First-principles data

* amorphous SiO2 with 4.1 OH/nm², (cyclopentadienyl)tris(dimethylamido)hafnium adsorbed on a full inhibitor layer of methanesulfonic acid (bound by MeSO3H + OH* → CH3SO3* + H2O; 3.4 per nm²), 1.45 nm² of surface per supercell: transition-state theory on ωB97M-V//r2SCAN+rVV10 (remark: not checked against measurements; one patch of a glass that a learned potential made; the slab has a lower form; with estimated vibrations) log10 of the molecular desorption rate constant in s⁻¹ at 150 °C 10.4, log10 of the molecular desorption rate constant in s⁻¹ at 250 °C 12.0